First-principles data

Within HISS, an O interstitial defect near the Al₂O₃–GaN(0001) interface (5.4 Å into the GaN from interface 2, the N face, (000-1), of GaN against Al2O3, bonded to 4 Ga at charge +2, bonded to 2 Ga + 1 N at charge 0) (remark: one site in one model; shallow levels aren't counted; includes a wider rearrangement of the stack; the defect moves or rebonds away from this site) is found to have an equilibrium charge state with EF = E_VBM of GaN of 2 e and a stable charge state at the CBM of GaN of 0.00 e.
an N vacancy near the interface of SiO₂ on polar GaN surfaces (3.2 Å deep in GaN from interface 2, the N-polar (0001̄) face of GaN in contact with SiO₂, 4-fold Ga coordinated) was studied in TASK (remark: one site in one model; shallow levels aren't counted), where its equilibrium charge state with EF = E_VBM of GaN equals 3 e and its stable charge state at the CBM of GaN equals -1 e.
Within r2SCAN meta-GGA, a •N≡Ga3 dangling bond with the N replaced by S, near the interface of Si₃N₄ on polar-face GaN (d = 1.0 Å into GaN, interface 2: N-polar GaN(0001̄)/Si₃N₄) (remark: one site in one model; shallow levels aren't counted; the carrier is trapped on other atoms nearby) is found to have an equilibrium charge state with EF = E_VBM of GaN of 2 e and a stable charge state at the CBM of GaN of 0.00 e.